Simulation summary

AgCu9 in Pmmm, (110) surface, 6.3 Å film
functional: DFT-HSE06
remark: doubtful
density of electronic states g(E) within roughly 0.2 eV on either side of the Fermi level: 0.218 states/eV per atom

NiCoRu in I4mm
functional: MACE-MPA-0 (machine-learned potential)
heat of formation: 0.14 eV/atom

Zn₇Ag₂Ca₃ in C2/m, Ca_Ag⁰, 36 atoms per supercell, pure elements as reference
functional: DFT-PBEsol
formation energy: 0.68 eV

HgNaF₃ (112̄0) surface in R3c, film thickness 5.9 Å
functional: DFT-HSE06
calculated lowest direct bandgap: 4.150 eV

Pd3Ni3GeSi5 in P4mm, neutral Ge vacancy, 48-atom cell, from the pure elements
functional: optPBE-vdW
remark: doubtful: it includes the strain energy of another functional's geometry
formation energy: 0.26 eV

GaInS₂Se in Cm
functional: DFT-r2SCAN
electron effective mass m*: 0.21 m₀

RhCu₂Se₄ (001) surface in P2/m, film thickness 11.4 Å
functional: DFT-r2SCAN
workfunction: 5.20 eV

RbCs₃Te₂ in P4̄m2, Sb_Te, 1/8 substitution
functional: N12-SX
calculated widest DOS gap near the Fermi level EF: 0.947 eV
calculated energy gap between occupied and unoccupied states: 0.771 eV
net spin magnetic moment per cell: 1 μ_B
largest atomic spin magnetic moment: 0.465 μ_B

Mn4ZnGaC2 in P-6m2, (11-20) surface, 5.7 Å film
functional: DFT-PBEsol
density of electronic states g(E) within roughly 0.2 eV on either side of the Fermi level: 0.546 states/eV per atom
near-EF spin polarization: -6.58 %
largest atomic spin magnetic moment: 2.379 μ_B

Cu₂Sc₂Si₃ in P2₁/m, Cu_Sc⁰ (9-fold site), 28 atoms per supercell, pure elements as reference
functional: DFT-PBEsol
formation energy: 3.43 eV

Cd4HgO5 in C2/m, (100) surface, 9.6 Å film
functional: DFT-PBEsol
density of electronic states g(E) within roughly 0.2 eV on either side of the Fermi level: 0.315 states/eV per atom

La3Pt2CuIn3 in P-62m
functional: DFT-PBEsol
density of electronic states g(E) within roughly 0.2 eV on either side of the Fermi level: 0.618 states/eV per atom

Ta₄Sr₄BaO₁₅ in P3m1
functional: DFT-r2SCAN
calculated bandgap energy: 3.51 eV

MgY2CoC in P4/mmm
functional: HISS
stiffness matrix element C33: 316.2 GPa
stiffness matrix element C44: 58.44 GPa
isotropic Poisson ratio (VRH): 0.266

Ni₂B (dinickel boride) in Pnma, (001) surface plane, film thickness 6.2 Å
functional: PET-OMat-S (machine-learned potential)
surface energy: 2.23 J m-2

HfSSe in P1, As_Se (site 1 of 5), 1/10 substitution
functional: r²SCAN+D3(BJ)
a: 3.682 angstrom
unit-cell parameter b: 6.970 angstrom
lattice parameter c: 14.28 angstrom
avg. dopant–NN distance (3 neighbors): 2.661 angstrom
lattice volume change on a per-atom basis: -1.383 %

Mo₄W₃Nb₄ (110) surface in C2/m, film thickness 4.4 Å
functional: DFT-r2SCAN
surface energy: 2.98 J m-2

Ti3GaN in P4/mbm
functional: PET-OMat-S (machine-learned potential)
bulk modulus K: 157 GPa

CrW₃B₄ (100) surface in Imm2, film thickness 7.7 Å
functional: DFT (LDA)
workfunction: 4.72 eV

NiTaSi (112̄0) surface in R3̄m, film thickness 5.8 Å
functional: HSE12s
workfunction: 4.28 eV

GaLaN₂ in P3₁21
functional: DFT-HSE06
heat of formation: -1.01 eV/atom

Ti₂Zr₂N₃ (001) surface in C2/m, film thickness 10.2 Å
functional: r²SCAN+rVV10+SOC
density of electronic states g(E) within roughly 0.2 eV on either side of the Fermi level: 0.545 states/eV per atom

CuNiAl12 in R-3
functional: DFT (LDA)
density of electronic states g(E) within roughly 0.4 eV on either side of the Fermi level: 0.395 states/eV per atom

In₃Ni₂ in P3̄m1, Sb_Ni, 1/12 substitution
functional: AM05
remark: doubtful: it includes the strain energy of another functional's geometry
substitution energy: 2.33 eV